Calculated properties

amorphous InGaZnO4, O atom (bonded to 1 In, 2 Ga and 1 Zn; 2.98 Å from the defect) at an O vacancy holding one H (charge -1; as H on metal; the missing O was bonded to 2 Ga and 1 Zn; nearest metals Ga at 1.6 Å, Zn at 1.6 Å, Ga at 1.9 Å, Zn at 3.6 Å and Ga at 3.8 Å)
functional: LAK on r2SCAN geometries
remark: such values missed their lab check; a learned potential made the glass; metals trap two of the electrons, and in HSE06 such forms are almost never as stable as charge +1; includes a lasting rearrangement of the glass
NQCC C_Q for ¹⁷O: 3.39 MHz